Calculated properties

r²SCAN predicts that Mg3VO6 [R-3] has a volume per atom of 10 A^3/atom.
r2SCAN+rVV10 predicts that PrFe2B2 [I4/mmm] has a K_0 of 140 GPa.